Simulation summary

dehydrated amorphous SiO₂ with strained, exposed Si sites and 1.4 free OH/nm², Si atom (in F3Si; bonded to 3 F, and to O of the surface) of reacted SiF4 (split into F3Si (on O) and F (on Si)), surface concentration Γ = 0.69 nm⁻² / PBEsol ΔSCF on r2SCAN+rVV10 geometries (remark: not checked against measurements; one small patch, and a learned potential made the glass; the surface is metastable, as it has a lower form; other products may be lower) / Si 2p3/2 binding energy shift relative to Si bonded to 4 F in gas-phase SiF₄ -1.37 eV